DFT results

* amorphous SiO$_{2}$ surface at a coverage of 4.1 OH per nm², C atom (in a molecule with no bond to the surface; bonded to 3 H and C; one of 3 alike) of intact adsorbed NEt3, at a coverage of 0.69/nm²: HSE06 ΔSCF on r²SCAN+rVV10 geometries (remark: its lab check passed, but had no case like this; one small patch, and a learned potential made the glass; the surface is metastable, as it has a lower form; at best metastable, as a reacted form is lower) BE(C 1s) relative to E$_{vac}$ of the surface prior to adsorption (single-line experimental calibration) 290.37 eV